{"formula": "GeSi₂O₆", "sg": "C2", "case": "ε_biax = +1% in the (100) plane", "xc": "PBE", "energy relative to the unstrained cell [meV/atom]": 0.594, "mean in-plane stress, positive in tension [GPa]": 0.889}
{"formula": "BiGaO3", "sg": "C2/m", "case": "+1.6% uniaxial strain along [001], other dimensions held", "xc": "PBE+D4", "energy relative to the unstrained cell [meV/atom]": 1.953, "uniaxial stress, positive in tension [GPa]": 2.745}
{"formula": "Al₂LuLaO₆", "sg": "I4̄2m", "case": "ε_biax = +2.4% in the (100) plane", "xc": "PBEsol", "remark": "doubtful", "energy relative to the unstrained cell [meV/atom]": 15.25}
{"formula": "chromium tantalate (CrTaO₄)", "sg": "Cmmm", "case": "-3% equibiaxial strain in (001), other strain components zero", "xc": "MACE-MPA-0 (machine-learned potential)", "energy relative to the unstrained cell [meV/atom]": 31.80, "mean in-plane stress, positive in tension [GPa]": -16.13}
{"formula": "Al₂Ni", "sg": "P2₁/m", "case": "under +2.25% shear between [100] and [010]", "xc": "EAM (force field)", "energy relative to the unstrained cell [meV/atom]": 1.292, "shear stress [GPa]": 1.372}
{"formula": "SiGeN₂O", "sg": "Cc", "case": "-2% uniaxial deformation along [100]", "xc": "PET-MAD-S 1.6+D3(BJ) (machine-learned potential)", "energy relative to the unstrained cell [meV/atom]": 3.253, "uniaxial stress, positive in tension [GPa]": -4.091}
{"formula": "Ti4Nb3Al9", "sg": "P4/mmm", "case": "-3% biaxial strain in the (001) plane, other dimensions held", "xc": "PET-OMAD-S (machine-learned potential)", "energy relative to the unstrained cell [meV/atom]": 24.33, "mean in-plane stress, positive in tension [GPa]": -8.567}
{"formula": "gamma-tellurium dioxide", "case": "+2% equibiaxial strain in (100), other strain components zero", "xc": "SevenNet-l3i5 (machine-learned potential)", "energy relative to the unstrained cell [meV/atom]": 1.823, "mean in-plane stress, positive in tension [GPa]": 0.810}
{"formula": "ordered Hf₀.₇₅Zr₀.₂₅O₂", "sg": "P4̄2m", "case": "-1% uniaxial deformation along [001]", "xc": "PET-OMat-S+D3(BJ) (machine-learned potential)", "energy relative to the unstrained cell [meV/atom]": 0.974, "uniaxial stress, positive in tension [GPa]": -2.922}
{"formula": "germanium dioxide (GeO₂)", "sg": "C222₁", "case": "ε_biax = -1% in the (001) plane", "xc": "PBEsol", "energy relative to the unstrained cell [meV/atom]": 0.946, "mean in-plane stress, positive in tension [GPa]": -0.631}
{"formula": "IGZO (InGaZnO₄)", "sg": "R3m", "case": "ε_biax = -1.2% in the (0001) plane", "xc": "PBEsol", "energy relative to the unstrained cell [meV/atom]": 3.088, "mean in-plane stress, positive in tension [GPa]": -3.469}
{"formula": "SnMgSeTe", "sg": "P4/mmm", "case": "+0.75% uniaxial deformation along [110]", "xc": "LDA", "energy relative to the unstrained cell [meV/atom]": 0.404, "uniaxial stress, positive in tension [GPa]": 0.744}
{"formula": "ordered InP₀.₈₇₅As₀.₁₂₅", "sg": "Cm", "case": "ε_biax = -3% in the (010) plane", "xc": "GFN1-xTB (tight binding)", "energy relative to the unstrained cell [meV/atom]": 15.97, "mean in-plane stress, positive in tension [GPa]": -3.164}
{"formula": "ordered Hf₀.₅Ti₀.₅O₂", "sg": "Pmn2₁", "case": "ε_biax = +0.75% in the (001) plane", "xc": "PET-OMAD-S (machine-learned potential)", "energy relative to the unstrained cell [meV/atom]": 0.678, "mean in-plane stress, positive in tension [GPa]": 0.789}
{"formula": "SnSi₁₁", "sg": "C222", "case": "ε_biax = +1.6% in the (001) plane", "xc": "PBEsol", "remark": "doubtful", "energy relative to the unstrained cell [meV/atom]": 5.574}
{"formula": "MoNbCN", "sg": "C2", "case": "ε_biax = -1% in the (001) plane", "xc": "SevenNet-0 (machine-learned potential)", "energy relative to the unstrained cell [meV/atom]": 2.945, "mean in-plane stress, positive in tension [GPa]": -4.355}